First-principles data

Compound, Symmetry, System, Functional, Result
TiSiO4, C2, -1% biaxial strain in the (010) plane, PBEsol, longest distance from Ti to its first shell of neighbours 1.823 Å; strain normal to the (010) plane -0.228 %
Hf2Ti6CN3, "C2/m, No. 12", -3% uniaxial deformation along [100], r2SCAN, longest distance from Ti to its first shell of neighbours 2.162 Å; mean transverse strain 0.988 %
Ti2ZnSn, "Pmmm, No. 47", -, PBEsol, longest distance from Ti to its first shell of neighbours 3.006 Å
TiW, "Cmmm, No. 65", -, PBE, longest distance from Ti to its first shell of neighbours 2.771 Å